Q: What does HSE give for an interstitial ruthenium atom in monoclinic hafnium(IV) oxide (P2$_{1}$/c) (net spin 1 μB at charge +3 and 2 μB at charge +2) (remark: a lower electronic state was found; the spin is unsure; the host also self-traps holes; such energies were too low in their lab check)?
A: The vertical photoluminescence energy for hole capture at charge +2 is 0.40 eV and the vertical photoionisation energy for hole release from charge state +3 is 4.04 eV.

Task: estimate the HSE06 on r²SCAN geometries result for a Zn atom (bonded to 3 O; 3.60 Å from the defect) at an O vacancy (charge 0; the missing O was bonded to 3 In; nearest metals In at 1.8 Å, In at 1.9 Å, In at 2.3 Å, Ga at 3.2 Å and Zn at 3.6 Å) in low-density a-InGaZnO$_{4}$ model with ρ = 4.75 g·cm⁻³ (remark: such values missed their lab check; a learned potential made the glass).
Answer: ⁶⁷Zn C_Q 52.0 MHz

Q: What does harmonic transition-state theory on optB88-vdW//rev-vdW-DF2 give for *Al(CH$_{3}$)$_{3}$ → *Al(CH$_{3}$)$_{2}$ + *CH$_{3}$ on NiAl(110) (Al/Ni-terminated, Ni precoverage 22.4 nm⁻²) (0.94 nm² cell) (remark: the same calculation in rev-vdW-DF2 missed its lab check on clean surfaces' barriers; the surface itself rearranges; may be too fast, as any rise to the separated fragments isn't counted)?
A: The log10 of the reactive uptake coefficient per gas-surface collision at T = 300 °C is 0.0.

Q: What does r²SCAN ΔSCF on r²SCAN+rVV10 geometries give for a surface Si atom (bonded to 4 Ni and Si, and to C of the adsorbate; 0.1 Å above the adsorbate-free surface's top heavy atom) beside intact adsorbed Pt(MeCp)Me3 on pristine NiSi(010) in the Pnma setting with b as the smallest lattice parameter (coverage 0.89 per nm²) (remark: its lab check passed, but had no case like this; the thin slab distorts; the surface is metastable, as it has a lower form; partly dissociated, with a bond stretched by over 18%; at best metastable, as a reacted form is lower)?
A: The binding energy E$_{b}$ of the silicon 2p3/2 level with respect to the Fermi energy after calibration to one experimental line is 99.45 eV, the ΔBE(Si 2p3/2) vs. the substrate peak is -0.11 eV, the initial-state component of the Si 2p3/2 binding energy shift with respect to the substrate line is -0.16 eV and the core-hole screening contribution to the Si 2p3/2 BE shift relative to the substrate signal is 0.05 eV.

Q: What does rev-vdW-DF2 give for Ta(CH3)2Cl adsorbed on Si-terminated TaSi2(10-12) (remark: the surface itself rearranges)?
A: The net Bader charge of the adsorbate is -0.06 e, the work function change upon adsorption at one adsorbate per 1.53 nm² is -0.20 eV and the harmonic ν$_{max}$ of the adsorbate is 3011 cm⁻¹.

Task: estimate the GGA-PBEsol result for an iron-on-nickel substitution in CaF2-type nickel disilicide (remark: not checked against measurements).
Answer: hydrostatic strain-induced shift in formation energy at ΔV/V = -1.5% -72 meV, hydrostatic strain-induced shift in formation energy at ΔV/V = +1.5% 70 meV, E$_{f}$(ε) − E$_{f}$(0) for biaxial strain ε = -2% in the (001) plane -41 meV, E$_{f}$(ε) − E$_{f}$(0) for biaxial strain ε = +2% in the (001) plane 72 meV, change in defect formation energy at -1% strain under uniaxial stress along [100] -5 meV and change in defect formation energy at +1% strain under uniaxial stress along [100] 11 meV

Q: What does DD-PBE0 on HSE06 geometries give for a substitutional boron impurity neighboring an interstitial iron atom in elemental silicon (charge +1, spin 2, about Cs symmetry, nucleus: Si with 1 B at 2.17 Å, 3 Si at 2.37 to 2.47 Å and 1 Fe at 2.54 Å, 2.54 Å from the atom with the most spin, mean of 2 alike) (remark: the isotropic part lacks core polarization)?
A: The Fermi-contact hyperfine coupling a for silicon-29 is -3.24 MHz and the anisotropic ²⁹Si hyperfine constant b (A∥ = a + 2b) is -2.13 MHz.

Task: estimate the TASK on r²SCAN geometries result for Te-doped Ge (Fd-3m, 6.8×10²⁰ cm⁻³, 1.56 at.% substitutional Te) (periodic array of neutral dopants, at the undoped r2SCAN lattice, no spin-orbit coupling, conduction band edge taken at L) (remark: not checked against measurements).
Answer: Fermi energy measured from the bottom of the conduction band for rigid filling of the undoped host bands with as many electrons 0.564 eV and Fermi-level DOS of the undoped crystal in the rigid-band approximation (RBA) at the same electron density n 6.5e+21 per eV per cm³